| Compound | Symmetry | Case | Theory | Remark | A_iso(⁵⁵Mn) [MHz] | ⁵⁵Mn anisotropic hyperfine coupling b (A∥ = a + 2b) [MHz] |
|---|---|---|---|---|---|---|
| wurtzite GaN | P63mc | Li on Ga's site next to Mn on Ga's site, charge 0, spin 1, about Cs symmetry, nucleus: Mn with 4 N at 1.71 to 1.84 Å, part of the defect and with the most spin | PBEsol on HSE06 geometries | transition-metal guests' couplings missed their lab check; the orbital term is left out, and may be large | -84.2 | -23.3 |